Computed values

compound, symmetry, system, functional, remark, result
reaction MoH2Cp2* → MoH2(cyclo[CCHCHCHCH])(Cp)* + H* on Si-terminated Mo5Si3(110), -, -, RPBE//rev-vdW-DF2, this method puts whole depositions too far uphill, reaction energy at infinite separation of the adsorbed species -0.53 eV
CH2_ads → CH_ads + H_ads on silicon-terminated Mo3Si(110), -, -, optB88-vdW//rev-vdW-DF2, the same calculation in rev-vdW-DF2 missed its lab check, energy barrier for the surface reaction from the adsorbed initial state 0.54 eV
4H-SiC, P63mc, "Pd on Si's site, on the hexagonal site of Si, net spin 2 μB at charge 0 and 3 μB at charge -1", DD-r2SCAN, "such barriers missed their lab check, and real ones can be far lower", "electron capture barrier E_b (classical, CCD, initial charge state q = 0) 1.93 eV; Marcus barrier for conduction-band electron capture by the 0 charge state 2.25 eV; Marcus hole-capture barrier, q = -1 1.55 eV"
B2 ScCu, Pm-3m, "(110) top surface, current in that plane and perpendicular to [001], single crystal with fully diffuse surfaces", r2SCAN + a Boltzmann size-effect model, not checked against measurements; its bulk resistivity comes from a calculation that missed its lab check, square-wire resistivity at 295 K and 5 nm linewidth 41.0 μΩ-cm; square-wire resistivity at 295 K and 10 nm linewidth 31.3 μΩ-cm; square-wire resistivity at 295 K and 20 nm linewidth 26.6 μΩ-cm
amorphous In-Ga-Zn oxide (In:Ga:Zn = 1:1:2), -, "In atom (bonded to 5 O at 2.09 to 2.21 Å), defect-free, quenched sample 6", HSE06 on r2SCAN geometries, "such values missed their lab check, which had only other elements; a learned potential made the glass", ¹¹⁵In NMR quadrupolar coupling parameter C_Q 228 MHz
face-centered cubic Au, -, substitutional Sn dopant, r2SCAN meta-GGA, the same calculation in PBEsol missed its lab check, "relaxation volume 4.9 Å3; formation energy sensitivity to equibiaxial tensile strain in the (111) plane, ∂E_form/∂ε -26 meV/%; strain coefficient of the formation energy for uniaxial stress along [100], tension positive -3 meV/%"
gas-phase reaction Rh(Me-amd)(CO) + H2O → RhH(Me-amd)(OH)(CO), -, "Me-amd: N,N'-dimethylacetamidinate", transition-state theory with Eckart tunneling on PW6B95-D3(BJ)//ωB97X-D3(BJ), the same calculation in ωB97M-V missed its lab check on rates; may be far slower at low pressure, log10 k_HPL at 100 °C (k in cm³/molecule/s) -17.5; log10 k_HPL at 200 °C (k in cm³/molecule/s) -16.8; log10 k_HPL at 300 °C (k in cm³/molecule/s) -16.2; log10 k_HPL at 400 °C (k in cm³/molecule/s) -15.8
first activated complex in the rupture of the Ga-O bond of the Ga2O3 model cluster GaF2(H2O)-OGa(OH)2(H2O) by the F⁻ anion in aqueous medium, -, "3 further explicit waters, etchant at 1 mol/L, a path on which the metal first binds the new group; at this point: Ga-F forms", B3LYP-D4/C-PCM, -, r(Ga–O_leaving) 1.902 Å; unsigned wavenumber of the imaginary mode 107 1/cm; length of the partially formed Ga-F bond 2.604 Å; angle between the forming bond and the leaving-group bond 64 degrees
near-interface N-Ga3 dangling bond for Al2O3 on GaN(0001), -, "1.0 Å into the GaN from interface 2, the N face, (000-1), of GaN against Al2O3, total charge 0, reaction: N• + H2 → N-H + H", LC-ωPBE, one path at one site in one model; not checked against measurements, "transition-state energy relative to the isolated neutral dangling bond and gas-phase H2 0.57 eV; energy of the final state with respect to the neutral dangling bond plus free H2 -0.08 eV; ΔE of reaction, isolated reactants to isolated products -0.36 eV"
otherwise H-covered Si(001)-2×1, -, "reaction Si2H6(g) → SiH3* + SiH3* (dissociative adsorption) at neighbouring atoms of two dimers in one row (bare Ge and bare Ge), 2.36 nm² cell", r2SCAN+rVV10, -, "distance between Si and Ge at the transition state, the shorter of two bonds the reaction forms 2.82 Å; distance between Si and Ge at the transition state, the longer of two bonds the reaction forms 2.92 Å; TS bond length of the Si–Si bond that is cleaved 2.41 Å; lower bound on the TS imaginary frequency 101 1/cm"
the reaction Mo((CH3)3CN)2Cl2* + Al* → Mo((CH3)3CN)2Cl* + AlCl* on Mo(110), -, -, optB88-vdW//rev-vdW-DF2, "the same calculation in rev-vdW-DF2 missed its lab check; the barrier may be far too high, as the path may not begin at the reactant's lowest pose; an earlier saddle may be higher", barrier height from the separately adsorbed reactants 0.66 eV
gas-phase dissociation Hf(NMe2) → Hf + NMe2, -, -, r2SCAN-D4//ωB97X-D3(BJ), not checked against measurements; an atom's spin-orbit lowering may be too small, bond dissociation energy at 0 K 3.84 eV
atomic H adsorbed on Ru(0001) precovered with 0.6 cymene per nm², -, "1.59 nm² cell, cymene: p-cymene", optB88-vdW//rev-vdW-DF2, the same calculation in rev-vdW-DF2 missed its lab check on clean surfaces; the clean surface's cell may differ in width, shift in adsorption energy vs. the clean surface (positive if weaker) 0.05 eV
"H-Si(100) surface (2×1, 1 H on each dimer atom)", -, "etch step (*Si)SiBr3 → *SiBr + SiBr2(g) (SiBr2 leaving; once the site has reacted with 2 HBr), 1.18 nm² cell", HSE06-D3(BJ)//r2SCAN+rVV10, r2SCAN+rVV10 missed its lab check on barriers; may include the relief of strain in an etched pit; the saddle may be that of another motion, activation energy of the reverse reaction starting from the adsorbed products 0.08 eV
gas-phase reaction Ru(chd)(CO)2 + SiF(OH)(OSiH3)2 → RuH(OSiF(OSiH3)2)(chd)(CO)2, -, "second reactant: a molecular model of a silanol beside a fluoride; surface modeled: silica; chd: 1,3-cyclohexadiene", ωB97X-D3(BJ), the path may end in a higher isomer of the product, ΔS_rxn at 298 K and 1 bar -222.6 J/(mol K); change in zero-point energy on reaction 1.8 kJ mol⁻¹
SiH2CH3* decomposition to SiHCH3* + H* on the Si termination of C49-TiSi2(021) in the a < c < b cell setting, -, -, RPBE//rev-vdW-DF2, not checked against measurements, reaction energy at infinite separation of the adsorbed species -0.02 eV
"bare (010) surface of NiSi (space group Pnma, b < a and b < c)", -, "O atom (bonded to Mo, and to Si of the surface) of intact adsorbed MoOCl4, coverage 0.89 per nm²", PBEsol ΔSCF on r2SCAN+rVV10 geometries, "not checked against measurements; the thin slab distorts; the surface is metastable, as it has a lower form; at best metastable, as a reacted form is lower", O 1s binding energy shift relative to O bonded to Mo in gas-phase MoOCl4 (work function of the adsorbate-free surface added) -3.64 eV
zincblende GaSb, F-43m, Mn substitutional on Ga, r2SCAN+rVV10 with HSE06 band edges, a further charge may be stable; this method missed its lab check, highest stable defect charge state 0.00 e; minimum stable charge state -1 e
Ge-H bond cleavage in GeH(SiH3)(OH)-H (a cluster model of SiGe) by F⁻ in aqueous solution, -, "3 further explicit waters, etchant at 1 mol/L, associative path", PBE0-D3(BJ)/SMD//B3LYP-D4, "this method missed its lab check; no saddle was found, so a constrained structure stands in for it", Gibbs free energy of the first transition state (Ge-F bond formation) relative to the separated reactants at 25 °C 66.7 kJ mol⁻¹; Gibbs free energy of TS2 (Ge–H bond cleavage) relative to the separated reactants at 25 °C 145.5 kJ mol⁻¹
gaseous BMe3(AsH3), -, name: (arsine)trimethylboron, ωB97X-D3(BJ), -, B–C distance (center to ligand) 1.577 Å; B–As interatomic distance 3.367 Å; minimum As-B-C angle 80 degrees; max. bond angle As-B-C 105 degrees; smallest ∠(C–B–C) 120 degrees; widest angle at boron between two B–C bonds 121 degrees
gas-phase reaction SiCl(CH3)3 + Si(CH3)(OSiH3)3 → Si(CH3)4 + SiCl(OSiH3)3, -, second reactant: a molecular model of a methyl; surface modeled: a low-k organosilicate, ωB97X-D3(BJ), "another of the model's groups binds in the highest saddle, which may lie too low", S(TS) − ΣS(isolated starting reactants) at 298 K and 1 bar for step 2 of 2 on the singlet path -188.5 J/(mol K); zero-point part of the activation enthalpy with respect to the separated reactants in step 2 of the 2-step singlet mechanism 2.8 kJ mol⁻¹
gas-phase reaction Mo(OEt)4 → MoH(OEt)3 + MeCHO, -, -, transition-state theory on ωB97M(2)//ωB97M-V, not checked against measurements; the saddle lies below the separated products, log10 k∞ (s⁻¹) at 200 °C -1.0; log10 k∞ (s⁻¹) at 300 °C 1.5; log10 k∞ (s⁻¹) at 400 °C 3.2
gas-phase dissociation MeNHNH2 → NH2NHCH2 + H, -, parent molecule: methylhydrazine, CCSD(T)//ωB97X-D3(BJ), not checked against measurements, bond dissociation energy at 0 K 3.94 eV
B19 MoPt, -, -, r2SCAN + Boltzmann transport, this method missed its lab check, "ρ_a(295 K), phonon-limited 15.7 μΩ-cm; electrical resistivity due to phonon scattering at 295 K, current along b 13.8 μΩ-cm; phonon-limited electrical resistivity along c at 295 K 32.2 μΩ-cm; ρ_ph,avg at 295 K (average over directions) 18.0 μΩ-cm"